SG4 run on Mo5 V3 (P4/mmm, no. 123), -1% biaxial strain in the (001) plane finished: density of states N(E) averaged over approximately E_F ± 0.2 eV = 0.559 states/eV per atom, strain-induced change in total energy = 4.404 meV/atom, average in-plane stress (σ_xx + σ_yy)/2 (tensile > 0) = -5.075 GPa
TM run on B2 La1 Ru2 (Fddd, no. 70) finished: density of states N(E) averaged over approximately E_F ± 0.2 eV = 0.444 states/eV per atom
DFT (PBEsol) run on Au1 Ir2 Y3 (P4/mmm, no. 123) finished: density of states N(E) averaged over approximately E_F ± 0.2 eV = 0.555 states/eV per atom, isotropically averaged Drude plasma energy = 5.106 eV, in-plane Drude plasma frequency = 5.202 eV, Drude ħω_p (c-axis component) = 4.909 eV, mean ρ_0 × λ over crystal directions = 12.16 10⁻¹⁶ Ω m², basal-plane ρλ = 11.17 10⁻¹⁶ Ω m²
r²SCAN+SOC run on Ir2PdGe3 (P4/mmm) finished: density of states N(E) averaged over approximately E_F ± 0.2 eV = 0.630 states/eV per atom
PBEsol+SOC run on O6 Sr2 V1 W1 (Fm-3m, no. 225) (remark: not the ground state) finished: density of states N(E) averaged over approximately E_F ± 0.2 eV = 0.384 states/eV per atom, largest local magnetic moment (spin contribution) = 0.756 μB, magnitude of the largest atomic orbital magnetic moment = 0.017 μB
DFT (PBEsol) run on Ni4 W1 (R-3m, no. 166) (remark: doubtful) finished: density of states N(E) averaged over approximately E_F ± 0.2 eV = 1.589 states/eV per atom
DFT (PBEsol) run on W5Ag (Cmmm), +2% biaxial strain in the (001) plane finished: density of states N(E) averaged over approximately E_F ± 0.2 eV = 0.939 states/eV per atom, strain-induced change in total energy = 17.18 meV/atom, average in-plane stress (σ_xx + σ_yy)/2 (tensile > 0) = 8.114 GPa
MS2 run on YRhCuSi2 (I-4m2), on the lattice of YAuCuSi2 finished: density of states N(E) averaged over approximately E_F ± 0.2 eV = 0.617 states/eV per atom
BLYP run on Ta2CrIr (P4/mmm) finished: density of states N(E) averaged over approximately E_F ± 0.2 eV = 0.740 states/eV per atom, average v_F = 3.684 10⁵ m/s
r2SCAN meta-GGA run on Bi1 Pd3 (Pmmn, no. 59) finished: density of states N(E) averaged over approximately E_F ± 0.2 eV = 0.482 states/eV per atom
PBEsol+U run on As1 La1 Ni1 (P6_3/mmc, no. 194) finished: density of states N(E) averaged over approximately E_F ± 0.2 eV = 0.429 states/eV per atom
AM05 run on β-ZrSi, +2.4% uniaxial strain along [010] finished: density of states N(E) averaged over approximately E_F ± 0.2 eV = 0.284 states/eV per atom, average v_F = 5.188 10⁵ m/s, strain-induced change in total energy = 9.621 meV/atom, tension-positive uniaxial stress = 7.255 GPa
N12 run on B1 Ga3 P3 Sb1 (P3m1, no. 156) finished: density of states N(E) averaged over approximately E_F ± 0.2 eV = 0.143 states/eV per atom
TM run on Ca1 S1 Sc1 Se1 (R3m, no. 160) finished: density of states N(E) averaged over approximately E_F ± 0.2 eV = 0.439 states/eV per atom, average v_F = 4.851 10⁵ m/s
AM05 run on SrSbAs (P3m1), on the lattice of BaSbAs finished: density of states N(E) averaged over approximately E_F ± 0.2 eV = 0.255 states/eV per atom
DFT-LDA run on La1 Pt2 Sc1 Zn1 (I-4m2, no. 119) finished: density of states N(E) averaged over approximately E_F ± 0.2 eV = 0.730 states/eV per atom
rev-vdW-DF2 run on Al3 Ni2 Pd1 (P4/mmm, no. 123) finished: density of states N(E) averaged over approximately E_F ± 0.2 eV = 0.389 states/eV per atom
DFT-LDA run on C1 Si1 Y3 (Pm-3m, no. 221) finished: density of states N(E) averaged over approximately E_F ± 0.2 eV = 0.395 states/eV per atom
DFT (PBEsol) run on Ga1 Mo1 Sb1 (I4mm, no. 107), on the lattice of MoAlSb finished: density of states N(E) averaged over approximately E_F ± 0.2 eV = 0.197 states/eV per atom, average v_F = 3.376 10⁵ m/s, isotropically averaged Drude plasma energy = 1.807 eV, in-plane Drude plasma frequency = 1.681 eV, Drude ħω_p (c-axis component) = 2.036 eV, mean ρ_0 × λ over crystal directions = 61.62 10⁻¹⁶ Ω m²
r2SCAN meta-GGA run on Hf3 S2 Se3 Te1 (P3m1, no. 156), -1.6% biaxial strain in the (0001) plane finished: density of states N(E) averaged over approximately E_F ± 0.2 eV = 0.168 states/eV per atom
WC run on Cs2 F5 Zn1 (P4/mmm, no. 123), +1% biaxial strain in the (001) plane (remark: doubtful: the average over energy may be far from the value at the Fermi level itself, and can even change the other way) finished: density of states N(E) averaged over approximately E_F ± 0.2 eV = 0.879 states/eV per atom
MS-PBEl run on YRhCoP2 (I-4m2), on the lattice of CaRhCoP2 finished: density of states N(E) averaged over approximately E_F ± 0.2 eV = 0.333 states/eV per atom, spin polarization near the Fermi level = 13.28 %, largest local magnetic moment (spin contribution) = 1.167 μB
N12 run on VMo3N4 (P-3m1) finished: density of states N(E) averaged over approximately E_F ± 0.2 eV = 0.426 states/eV per atom
WC run on Cd1 Co2 Mg1 O4 (R3m, no. 160) (remark: not the ground state) finished: density of states N(E) averaged over approximately E_F ± 0.2 eV = 0.722 states/eV per atom, spin polarization near the Fermi level = -92.37 %, largest local magnetic moment (spin contribution) = 2.565 μB
r²SCAN+SOC run on La1 Pt2 Ti1 Zn1 (I-4m2, no. 119), +2.25% biaxial strain in the (100) plane, other dimensions held finished: density of states N(E) averaged over approximately E_F ± 0.2 eV = 0.993 states/eV per atom
r²SCAN+rVV10 run on Br3 I1 O2 Ru2 (P1, no. 1), on the lattice of Nb2O2IBr3 finished: density of states N(E) averaged over approximately E_F ± 0.2 eV = 0.493 states/eV per atom
r²SCAN+rVV10 run on Cu1 Ni2 Pd1 Sc4 (R-3m, no. 166), +1% biaxial strain in the (10-10) plane, other dimensions held finished: density of states N(E) averaged over approximately E_F ± 0.2 eV = 0.623 states/eV per atom, strain-induced change in total energy = 2.699 meV/atom, average in-plane stress (σ_xx + σ_yy)/2 (tensile > 0) = 2.501 GPa
DFT (PBEsol) run on SrNiAuCd (R3m) finished: density of states N(E) averaged over approximately E_F ± 0.2 eV = 0.483 states/eV per atom, average v_F = 5.294 10⁵ m/s
DFT (PBEsol) run on Ni1 P2 W1 (P6_3/mmc, no. 194) finished: density of states N(E) averaged over approximately E_F ± 0.2 eV = 0.254 states/eV per atom
DFT-LDA run on Al4 B1 N1 Sb4 (R3m, no. 160) finished: density of states N(E) averaged over approximately E_F ± 0.2 eV = 0.159 states/eV per atom
r2SCAN meta-GGA run on BaCd5 (P6/mmm), on the lattice of BaAg5 (remark: doubtful) finished: density of states N(E) averaged over approximately E_F ± 0.2 eV = 0.357 states/eV per atom
LDA (VWN) run on TaVGe (P4/nmm) finished: density of states N(E) averaged over approximately E_F ± 0.2 eV = 0.602 states/eV per atom